DFT results

[LAK on r²SCAN geometries] amorphous In-Ga-Zn-O (In:Ga:Zn = 5:1:3), In atom (neighbours O at 2.09, 2.09, 2.10 and 2.14 Å; nearest metal In at 3.01 Å; 2.12 Å from the defect) at an O vacancy (charge +1; the missing O was bonded to 4 In; nearest metals In at 1.9 Å, In at 2.1 Å, In at 2.1 Å, In at 2.5 Å and Zn at 3.2 Å) (remark: a learned potential made the glass; the structure isn't a minimum in HSE06; it may ionize in a larger cell; this form is never the stable one in HSE06): s-orbital spin population in the atom's PAW sphere = 0.017 electrons, p contribution to the atom's net spin in its projector augmented-wave (PAW) sphere = 0.026 electrons, d-orbital spin population in the atom's PAW sphere = 0.010 electrons
[ωB97M-V//ωB97X-D3(BJ)] gas-phase dissociation n-C3F7I⁺ → C2F5⁺ + CF2I, parent molecule: heptafluoro-1-iodopropane (remark: not checked against measurements): fragmentation energy at 0 K = 2.84 eV
[optB86b-vdW] parallel bilayer of ZrS2 on GaSe midway between AbbA BcA and AbbA CaB stacking, stacking notation starts at the bottom, capitals mark anions, common in-plane lattice imposed on the layers (remark: not checked against measurements; sensitive to the choice of valence shells): energy difference from the AbbA BcA-stacked bilayer = 19.72 meV per unit cell, interlayer gap Δz between the interfacial atomic planes = 3.198 Å
[TASK] O on As's site with added H near the interface of Al2O3 on As-terminated In0.5Ga0.5As(001), 4.4 Å into the In0.5Ga0.5As from interface 1, the upper As-terminated (001) face of In0.5Ga0.5As against Al2O3 (remark: one site in one model; shallow levels aren't counted; its depth differs with its charge): stable charge state at the VBM of In₀.₅Ga₀.₅As = 2 e, charge state with the lowest formation energy for EF at the CBM of In₀.₅Ga₀.₅As = 0.00 e
[r²SCAN+rVV10] In(acac)3 adsorbed on fluorinated bixbyite In2O3(111), with 10.1 F per nm², molecularly adsorbed at 0.56 per nm² (remark: partly dissociated, with a bond stretched by over 18%; one of several forms of this termination): shortest bond length between an In atom of the adsorbate and an O atom of the surface = 2.37 Å, shortest bond length between an O atom of the adsorbate and an In atom of the surface = 2.14 Å, shortest bond length between an In atom of the adsorbate and an F atom of the surface = 2.18 Å, largest In-O bond length change upon adsorption = 1.827 Å, largest C-O bond length change upon adsorption = 0.033 Å, largest Δr(C–C) upon adsorption = -0.015 Å
[r²SCAN-D4//PBE0-D3(BJ)] the gas-phase reaction Ta(NEt)F3 → Ta(NEt)F2 + F: ΔH_diss(298 K) of the bond = 625.6 kJ/mol
[optB88-vdW//rev-vdW-DF2] OC(O)CC(O)CF₂O/Cu(111) (remark: the same calculation in rev-vdW-DF2 missed its lab check): E_f (vs. H₂O(g), CH₄(g), HF(g), H₂(g)) = 8.35 eV
[transition-state theory on ωB97M-V//r²SCAN+rVV10] OH-terminated amorphous SiO₂ (4.1 OH nm⁻²), reaction C8H11O3Si* + H* → C8H12O3Si at a full inhibitor layer of trimethoxy(phenyl)silane (bound by SiPh(OMe)3 + H* → SiC8H11O2* + CH4O; 2.1 per nm²), in-plane cell area 1.45 nm² (remark: r2SCAN+rVV10 missed its lab check on layers' densities and losses; one patch of a glass that a learned potential made; the reference surface relaxed to a lower form; the slab has a lower form; with estimated vibrations): log10(r_net / s⁻¹) per site at 150 °C, competing reactions neglected = -15.3, log10(r_net / s⁻¹) per site at 250 °C, competing reactions neglected = -8.7, log10(r_net / s⁻¹) per site at 350 °C, competing reactions neglected = -4.3, log10(r_net / s⁻¹) per site at 450 °C, competing reactions neglected = -1.1
[optB88-vdW//rev-vdW-DF2] Pd2Si [P-62m], (10-11) surface, outer planes as cut: Pd/Pd/Pd/Si at depths of 0.0/0.3/0.8/1.0 Å (remark: not checked against measurements): surface formation energy (at mid-range chemical potentials) = 1.64 J/m²
[ωB97M-V without VV10//ωB97X-D3(BJ)] gaseous ZnMeEt, name: ethyl(methyl)zinc: molecular dipole moment = 0.13 D
[r²SCAN + defect scattering theory] Al₂Lu intermetallic [Fd-3m], Cl-on-Lu substitution (remark: not checked against measurements): residual resistivity per atomic percent in the dilute limit = 32.9 μΩ cm per at.%
[rev-vdW-DF2//r²SCAN+rVV10] bare Mo(110) slab, reaction Hf(NMe2)4 → C8H23HfN4* + H* (by C-H scission; Hf(NMe2)4 = tetrakis(dimethylamido)hafnium) at a full inhibitor layer of bis(dimethylamino)dimethylsilane (bound by SiMe2(NMe2)2 → SiC6H17N2* + ½ H2; 2.0 per nm²), in-plane cell area 1.54 nm² (remark: not checked against measurements; an unconfirmed saddle; the inhibitors move aside, over an unknown barrier): ΔE‡ relative to the separated reactants = 1.17 eV, barrier height measured from the adsorbed state = 1.73 eV, ETS(inhibited) − ETS(uninhibited), each at its best site = 3.99 eV